Calculated properties

Calculations on Ti5MoAu2 (P-4m2) with r2SCAN+rVV10, from the optical spectrum yield a free-carrier plasma energy of 2.99 eV.
Calculations on CuIP₄S₃ (P1̄) with r2SCAN+rVV10 yield a calculated electronic band gap of 1.88 eV.
With DFT-PBEsol, we obtain for Ba₂PdTe₄ (Immm) a calculated electronic band gap of 0.00 eV.
Calculations on BiO₃Zn (R3) with DFT-r2SCAN yield a mean atomic volume of 12.8 Å3/atom.
With a learned potential, harmonic, on a structure that the potential relaxed and DFT didn't, we obtain for MgNi₂P₂ (I4/mmm) a lowest Γ-point optical phonon frequency from a machine-learned potential (negative if imaginary) of 137 1/cm, a MLIP highest zone-center phonon frequency without the non-analytical correction of 507 1/cm, a lowest cell-doubling zone-boundary phonon frequency (MLIP, imaginary modes shown as negative) of 76 1/cm, a largest imaginary phonon frequency from a machine-learning potential (given as negative, 0 if none) of 0 1/cm, an upper limit of the phonon spectrum predicted by an ML potential of 508 1/cm and an average vibrational frequency calculated with a machine-learned force field of 231 1/cm.
Calculations on Ag₂Ca₃NaSb₃ (Amm2) with DFT-r2SCAN yield a conduction-band effective mass of 0.24 m₀.
Calculations on GaHf₂SbTe₂ (P4̄m2) with r2SCAN+rVV10 yield a mean atomic volume of 22.4 Å3/atom.
With DFT-r2SCAN, we obtain for NdOsRhB2 (Fdd2) (remark: 4f moments left out) a total magnetic moment per atom of 0.00 μB per atom.